Computed values

Task: estimate the r2SCAN shifted to the HSE06 gap result for Ba2AlH7 (space group C2/c).
Answer: 589 nm refractive index for polarization 12° off the c-axis 2.01, n_b(589 nm) 2.03 and refractive index at 589 nm in a direction 13° from the a axis 2.05

Q: What does r2SCAN+rVV10 give for Ta4PdCo2S12 (space group C2/m, #12)?
A: The principal component of the electric field gradient at the cobalt site is -6.86 ×10²¹ V/m², the asymmetry parameter of the electric field gradient at Co is 0.15, the Co quadrupolar coupling magnitude is 69.6 MHz and the highest ν_NQR(Co) is 14.9 MHz.

Q: What does r2SCAN give for Mg2IrAg (space group Fm-3m)?
A: The Ir 5d electron count per atom (filled states) is 8.8, the iridium 5d band centre (filled states only, Fermi level at zero) is -2.00 eV, the Ag 4d electron count per atom (filled states) is 9.9 and the silver 4d band centre (filled states only, Fermi level at zero) is -5.44 eV.

Q: What does r2SCAN give for KTiCO7P (space group P21, #4)?
A: The average electron effective mass is 18.00 m₀.